Simulation summary

Ba2TaNO3 (Cmcm) was studied in DFT (PBEsol) (remark: doubtful), where its electron effective mass equals 0.28 electron masses. HfPbGe2O8 (Pmmm) was studied in r2SCAN+rVV10, where its electron effective mass equals 0.23 electron masses. Within DFT-LDA, PbB2Se3S (C2) is found to have an electron effective mass of 0.30 electron masses. VCr3Se5S (P1) was studied in HISS, where its electron effective mass equals 0.35 electron masses. Within DFT (r2SCAN), ordered MgGe0.5Si0.5As2 (I-4) is found to have an electron effective mass of 0.53 electron masses. Within SG4, SnHfO3 (R3m) is found to have an electron effective mass of 0.37 electron masses. Within vdW-DF2, Na2LiAg2AuC6 (C2) (remark: doubtful) is found to have an electron effective mass of 0.41 electron masses. Within DFT (r2SCAN), Zn3AsCl3 (Pm) is found to have an electron effective mass of 0.26 electron masses. Within DFT (r2SCAN), Li2Mg2TlGaO6 (C2) is found to have an electron effective mass of 0.33 electron masses. HfTeS4 (C2/m) was studied in DFT-LDA (remark: doubtful), where its electron effective mass equals 0.37 electron masses. Within vdW-DF-cx+U, Sc2MgO4 (R3m) is found to have an electron effective mass of 0.82 electron masses. CsLiS (P4/nmm) was studied in DFT (PBEsol) (remark: doubtful), where its electron effective mass equals 0.63 electron masses.